Computed values

1. cubic Rh3CaO4 in #223, point defect B_O, 1 in 16: r²SCAN substitution energy E_sub 3.56 eV
2. monoclinic Sc8As4S3 in #12, point defect Zr_Sc (next to 2 As and 3 S), 1 in 16: MS-PBEl (remark: doubtful: it includes the strain energy of another functional's geometry) substitution energy E_sub 0.72 eV
3. monoclinic Zn2Hg3Te5 in #5, point defect Ga_Hg (site 2 of 2), 1 in 9: GGA-PBEsol substitution energy E_sub 0.38 eV
4. trigonal Hg3Cd3S4Te2 in #156, point defect I_Te (site 1 of 2), 1 in 6: GGA-PBEsol (remark: doubtful) substitution energy E_sub -0.20 eV
5. L12 Pt3V, point defect Hf_Pt, 1 in 24: HSE substitution energy E_sub -1.52 eV
6. monoclinic SnRu5Sc6 in #12, point defect La_Sc (9-fold site), 1 in 12: HSE substitution energy E_sub 1.86 eV
7. orthorhombic PdSc3O in #63, point defect N_O, 1 in 6: GGA-PBEsol substitution energy E_sub 2.23 eV
8. Ca2TaPt3Si4 in C222, Ni substituting for Pt (4-fold site), 1 in 9: r²SCAN substitution energy E_sub 1.33 eV
9. cubic Al3Fe2Si in #227, point defect Sb_Fe, 1 in 8: rMS-RPBEl (remark: doubtful: it includes the strain energy of another functional's geometry) substitution energy E_sub 3.71 eV
10. MgCdSe2 in Pmc21, Zn substituting for Cd, 1 in 8: GGA-PBEsol substitution energy E_sub -0.12 eV
11. tetragonal CoZr4P in #124, point defect Rh_Co, 1 in 4: LAK (remark: doubtful: it includes the strain energy of another functional's geometry) substitution energy E_sub -1.53 eV
12. ZrGa2-type Al2Ti, point defect Fe_Al (site 3 of 3), 1 in 24: GGA-PBEsol substitution energy E_sub 0.70 eV
13. orthorhombic PdCuLaSb2 in #67, point defect Si_Sb (4-fold site), 1 in 12: r²SCAN substitution energy E_sub 0.13 eV
14. rhombohedral Al3RhMg2 in #166, point defect Au_Rh, 1 in 4: MACE-MPA-0 (machine-learned potential) substitution energy E_sub 1.43 eV
15. Ti3Pt in Pm-3n, Ge substituting for Ti, 1 in 24: SOGGA (remark: doubtful: it includes the strain energy of another functional's geometry) substitution energy E_sub -0.33 eV
16. Cd2GeSiP4 in I-4, Se substituting for P, 1 in 20: GGA-PBEsol (remark: doubtful) substitution energy E_sub 0.41 eV
17. CrB4 in Immm, N substituting for B, 1 in 24: r²SCAN substitution energy E_sub 2.53 eV
18. Cu3Au-type Pt3Ti, point defect Sc_Pt, 1 in 24: PET-OMat-S (machine-learned potential) substitution energy E_sub -0.11 eV
19. RbZnInAs2 in C2/m, Ga substituting for Zn, 1 in 6: r²SCAN (remark: doubtful) substitution energy E_sub 0.44 eV
20. hexagonal GaMn3Hf2 in #194, point defect Al_Ga, 1 in 6: HSE (remark: doubtful: it includes the strain energy of another functional's geometry) substitution energy E_sub 0.09 eV
21. monoclinic Ga2SeTe2 in #9, point defect As_Se, 1 in 6: r²SCAN substitution energy E_sub 1.50 eV
22. orthorhombic Cu2Pd5Sb in #69, point defect Zn_Cu, 1 in 8: r²SCAN substitution energy E_sub -1.10 eV
23. Ti4In2C in I41/amd, Mo substituting for Ti (13-fold site), 1 in 16: MACE-MPA-0 (machine-learned potential) substitution energy E_sub 0.94 eV
24. NiAs-type TiSe in #194, point defect Ag_Ti, 1 in 18: LDA (remark: doubtful: it includes the strain energy of another functional's geometry) substitution energy E_sub 3.16 eV
25. CuBC4N4 in P-43m, Al substituting for N, 1 in 16: LDA (remark: doubtful: it includes the strain energy of another functional's geometry) substitution energy E_sub 5.24 eV
26. SiO2 in P21/c, B substituting for Si (site 3 of 4), 1 in 16: rev-vdW-DF2 (remark: doubtful: it includes the strain energy of another functional's geometry) substitution energy E_sub 4.14 eV
27. rhombohedral SnSrO3 in #167, point defect Pb_Sn, 1 in 8: r2SCAN+rVV10 substitution energy E_sub 3.04 eV
28. rhombohedral Sb4Te3 in #166, point defect Y_Sb (6-fold site), 1 in 16: r2SCAN+SOC substitution energy E_sub -3.66 eV
29. Hf2Zr3Sb3 in P63/mcm, Ta substituting for Hf, 1 in 8: r2SCAN+SOC substitution energy E_sub 0.83 eV
30. GeO2 in I-4, P substituting for O (site 2 of 2), 1 in 24: LDA (remark: doubtful: it includes the strain energy of another functional's geometry) substitution energy E_sub 4.35 eV
31. cubic AlCo2Ta in #225, point defect Pd_Al, 1 in 8: GGA-PBEsol substitution energy E_sub 0.88 eV
32. CaPd2Sb in Pnma, Ta substituting for Ca, 1 in 8: LDA (remark: doubtful: it includes the strain energy of another functional's geometry) substitution energy E_sub 3.01 eV